Q: What does HSE06 give for Br₆CsSbSr (112̄0) (P312) (t_film = 11.4 Å) (remark: doubtful: the cells may differ in a second way, such as a distortion that only some of them made, so their differences needn't come from the stated change)?
A: The calculated bandgap energy is 3.59 eV.

Task: estimate the HSE06 result for CoRh₈ (001) (I4/mmm) (t_film = 5.6 Å) (remark: not the ground state).
Answer: calculated bandgap energy 0.00 eV

Task: estimate the r2SCAN result for a (110)-oriented film of RhZn (thickness ≈ 10 Å).
Answer: calculated bandgap energy 0.00 eV

Q: What does HSE06 give for Mo₂N₄RuTi (112̄0) (P3̄m1) (t_film = 5.7 Å)?
A: The calculated bandgap energy is 0.00 eV.

Task: estimate the HSE03 result for Ge₂Rh₂U (P4/nmm) (remark: not the ground state).
Answer: calculated bandgap energy 0.00 eV
Experiment gives Ge2Rh2U (phase not stated) a band gap of 0 eV (a metal, no gap).

Q: What does LDA give for MoAl4 (I4/m)?
A: The calculated bandgap energy is 0.00 eV.

Task: estimate the HSE06 result for Ge₂SeTe (R3m).
Answer: calculated bandgap energy 0.53 eV

Q: What does PBEsol give for Cu₂Ir₅ (Immm)?
A: The calculated bandgap energy is 0.00 eV.

Task: estimate the M06-2X result for Mg3ZnSi4N8 (C2).
Answer: calculated bandgap energy 7.42 eV

Q: What does HSE06 give for the (110) surface of Pt4Cu (I4/m) (12.9 Å film)?
A: The calculated bandgap energy is 0.00 eV.

Q: What does PBEsol give for the (010) surface of IrRhAl4 (C2/m) (7.1 Å film)?
A: The calculated bandgap energy is 0.00 eV.

Task: estimate the LDA result for AlCuNi (001) (Cmcm) (t_film = 7.6 Å).
Answer: calculated bandgap energy 0.00 eV

Q: What does HSE06 give for GaMg₈ (001) (I4/mmm) (t_film = 8.8 Å)?
A: The calculated bandgap energy is 0.00 eV.

Task: estimate the MVS result for Ba₂Mg₆Sn₃ (P6̄2m).
Answer: calculated bandgap energy 0.00 eV

Q: What does PBEsol+DMFT give for Co₂Fe₂NiPt (101̄0) (P3̄m1) (t_film = 7.0 Å)?
A: The calculated bandgap energy is 0.00 eV.

Q: What does r2SCAN+rVV10 give for Hf₂NiZr (110) (P4/mmm) (t_film = 8.9 Å)?
A: The calculated bandgap energy is 0.00 eV.

Task: estimate the HSE06 result for In₄N₅Sc (010) (Cm) (t_film = 3.5 Å).
Answer: calculated bandgap energy 2.01 eV

Task: estimate the LDA result for As₂Co₂Ni₃ (Ibam).
Answer: calculated bandgap energy 0.00 eV

Q: What does PBEsol+DMFT give for AlAu₂Ti (110) (P4/mmm) (t_film = 4.3 Å)?
A: The calculated bandgap energy is 0.00 eV.

Q: What does HSE06 give for the (100) surface of Fe5Co3 (I4/mmm) (7.9 Å film)?
A: The calculated bandgap energy is 0.00 eV.

Q: What does r2SCAN give for V2Pt3 (I4/mmm)?
A: The calculated bandgap energy is 0.00 eV.

Task: estimate the HSE06 result for CsLi₂Sb (100) (Pmmn) (t_film = 9.5 Å).
Answer: calculated bandgap energy 1.62 eV

Q: What does r2SCAN+D3(BJ) give for a nanosheet of AgBrCl (Cm) (number of layers: 1)?
A: The calculated bandgap energy is 0.00 eV.

Q: What does HSE06 give for CuSn₂ (111) (Fm3̄m) (t_film = 14.8 Å)?
A: The calculated bandgap energy is 0.00 eV.